Computed values

[r²SCAN] InSn4 intermetallic in Immm: atomic volume = 27.3 Å³/atom
[r²SCAN] Cr2FeAl in F-43m: depth of the other spin channel's band edge below the valence band maximum = 0.12 eV, onset of opposite-spin states above the bottom of the conduction band = 0.47 eV
[r²SCAN] Zr6IrIn intermetallic in R-3: L* value = 81, a* coordinate in CIELAB color space = 0.00, colour coordinate b* = 6, C* (CIELAB color) = 6
[r²SCAN] Zr4AgZn5 intermetallic in P4/mmm: unscreened Drude plasma energy = 2.55 eV, lowest bare plasma energy over all polarisations = 1.57 eV, lowest plasmon excitation energy = 14.56 eV, solar-weighted absorptance of an optically thick sample = 42 %, VLT (10 nm film) = 20 %, hyperbolic window width = 0.00 eV
[r²SCAN+U] Li5Co3O8 in C2/m: density-of-states mass of conduction electrons = 25 mₑ, conduction-band effective DOS at 300 K = 3.2e+21 cm⁻³, separation between the lowest conduction band and the next one of the same spin = 0.00 eV, valence-band hole effective mass = 4.6 mₑ, m*_DOS,h = 5.9 mₑ, valence-band effective DOS at 300 K = 3.6e+20 cm⁻³
[r²SCAN] MnPa2SeS4 in C2/m: main component V_zz of the EFG tensor at Mn = -1.65 ×10²¹ V/m², η_Q(Mn) = 0.32, magnitude of C_Q(Mn) = 13.1 MHz, maximum manganese nuclear quadrupole resonance (NQR) frequency = 3.87 MHz, main component V_zz of the EFG tensor at Se = -8.63 ×10²¹ V/m², η_Q(Se) = 0.12
[r²SCAN] Ag5ZnAl2 in Pbam: magnitude of C_Q(Al) = 1.34 MHz, maximum aluminum nuclear quadrupole resonance (NQR) frequency = 0.377 MHz
[HSE] C6H14CuO8 in P21/c: calculated E_g = 4.40 eV